First-principles data

* Ti2Ga (P63/mmc, hexagonal), (10-10) surface plane, film 3.9 angstroms in thickness: DFT (PBEsol) surface energy γ 2.32 J/m²
* NbVO5 (Cm, monoclinic), (010) surface plane, film 7.4 angstroms in thickness: PET-OMat-S (machine-learned potential) surface energy γ 0.41 J/m²
* rock-salt ScN (Fm-3m), (110) surface, 7.9 Å film: DFT (PBEsol) surface energy γ 3.05 J/m²
* Ni3Sn2Sb2 (C2/m, monoclinic), (001) surface plane, film 15.1 angstroms in thickness: DFT-LDA surface energy γ 0.91 J/m²
* HfTiN2 (P4/mmm), (110) surface, 10.9 Å film: PET-MAD-S 1.6 (machine-learned potential) surface energy γ 1.35 J/m²
* AsP (R3m, rhombohedral), (11-20) surface plane, film 21.8 angstroms in thickness: DFT (PBE) (remark: doubtful: it includes the strain energy of another functional's geometry) surface energy γ 0.61 J/m²
* Ru2FePb (Fm-3m, cubic), (110) surface plane, film 8.8 angstroms in thickness: DFT (PBE) (remark: doubtful: it includes the strain energy of another functional's geometry) surface energy γ 1.22 J/m²
* V2RuCoSi2 (Pmn21, orthorhombic), (100) surface plane, film 3.7 angstroms in thickness: MACE-MPA-0 (machine-learned potential) surface energy γ 2.13 J/m²
* half-Heusler MgAgSb, (110) surface plane, film 6.9 angstroms in thickness: MACE-MPA-0 (machine-learned potential) surface energy γ 0.55 J/m²
* Ba2Mn2OSe2F2 (I4/mmm), (100) surface, 8.5 Å film: AM05 (remark: doubtful: it includes the strain energy of another functional's geometry) surface energy γ 0.71 J/m²
* RbBr (Pm-3m, cubic), (110) surface plane, film 22.4 angstroms in thickness: DFT (PBEsol) (remark: doubtful: it includes the strain energy of another functional's geometry) surface energy γ 0.16 J/m²
* rock-salt BaSe (Fm-3m, cubic), (001) surface plane, film 10.0 angstroms in thickness: PBE+D3 (remark: doubtful: it includes the strain energy of another functional's geometry) surface energy γ 0.40 J/m²
* In2GaSb3 (P3m1, trigonal), (11-20) surface plane, film 4.5 angstroms in thickness: r2SCAN meta-GGA (remark: doubtful: it includes the strain energy of another functional's geometry) surface energy γ 0.37 J/m²
* anatase-type ZrO2 (I41/amd, tetragonal), (001) surface plane, film 13.5 angstroms in thickness: SevenNet-0+D3(BJ) (machine-learned potential) surface energy γ 1.32 J/m²; vs expt.: ZrO2 (monoclinic, P21/c): mean surface energy = 2.9 J/m² (surface enthalpy, hydrated surface, averaged over facets, calorimetry on nanoparticles)
* chalcopyrite CdGeP2 (I-42d, tetragonal), (110) surface plane, film 6.1 angstroms in thickness: DFT (PBEsol) surface energy γ 0.75 J/m²
* HfTiVN3 (P3m1, trigonal), (11-20) surface plane, film 9.2 angstroms in thickness: PET-OMat-S (machine-learned potential) surface energy γ 2.26 J/m²
* Cu3Pt (Pm-3m), (111) surface, 4.2 Å film: DFT (PBE) (remark: doubtful: it includes the strain energy of another functional's geometry) surface energy γ 1.37 J/m²
* PdNi (R-3m, rhombohedral), (10-10) surface plane, film 6.1 angstroms in thickness: DFT-LDA surface energy γ 2.23 J/m²
* Sn4C3Ge (R3m, rhombohedral), (11-20) surface plane, film 3.8 angstroms in thickness: DFT (PBE) surface energy γ 0.72 J/m²
* TaSiC2 (R3m, rhombohedral), (11-20) surface plane, film 4.8 angstroms in thickness: PET-OMat-S (machine-learned potential) surface energy γ 1.92 J/m²
* NbP (I41md, tetragonal), (110) surface plane, film 8.2 angstroms in thickness: DFT (PBE) (remark: doubtful: it includes the strain energy of another functional's geometry) surface energy γ 2.18 J/m²
* GeSe2 (I-42d, tetragonal), (110) surface plane, film 15.0 angstroms in thickness: DFT-LDA (remark: doubtful: it includes the strain energy of another functional's geometry) surface energy γ 0.59 J/m²
* Mg2CdZn2S5 (R3m, rhombohedral), (11-20) surface plane, film 3.9 angstroms in thickness: DFT (PBEsol) surface energy γ 0.40 J/m²
* In2AlAs3 (I-4m2, tetragonal), (100) surface plane, film 8.5 angstroms in thickness: RPBE+D3 (remark: doubtful: it includes the strain energy of another functional's geometry) surface energy γ 0.67 J/m²
* Hf2NiCu (Amm2), (010) surface, 6.4 Å film: optB88-vdW (remark: doubtful: it includes the strain energy of another functional's geometry) surface energy γ 2.01 J/m²
* Ru3Ga (I4/mmm, tetragonal), (100) surface plane, film 7.4 angstroms in thickness: r2SCAN+rVV10 (remark: doubtful: it includes the strain energy of another functional's geometry) surface energy γ 2.84 J/m²
* Al3NPSb (Cm, monoclinic), (010) surface plane, film 5.4 angstroms in thickness: r2SCAN meta-GGA surface energy γ 0.75 J/m²
* Co (Fm-3m, cubic), (001) surface plane, film 12.2 angstroms in thickness: EAM (force field) surface energy γ 2.47 J/m²; vs expt.: Co (Fm-3m): mean surface energy = 2.282 J/m² (high temperature, near melting point)
* Ga2Al3P5 (Cm, monoclinic), (010) surface plane, film 5.8 angstroms in thickness: r2SCAN meta-GGA surface energy γ 1.06 J/m²
* CdZn3O4 (P3m1, trigonal), (11-20) surface plane, film 6.6 angstroms in thickness: PBE+D3(BJ) (remark: doubtful: it includes the strain energy of another functional's geometry) surface energy γ 1.02 J/m²
* NbWMo2 (Cmmm, orthorhombic), (010) surface plane, film 6.7 angstroms in thickness: DFT (PBE) (remark: doubtful: it includes the strain energy of another functional's geometry) surface energy γ 2.92 J/m²
* MnBi (P63/mmc, hexagonal), (10-10) surface plane, film 14.6 angstroms in thickness: r2SCAN meta-GGA (remark: doubtful: it includes the strain energy of another functional's geometry) surface energy γ 0.62 J/m²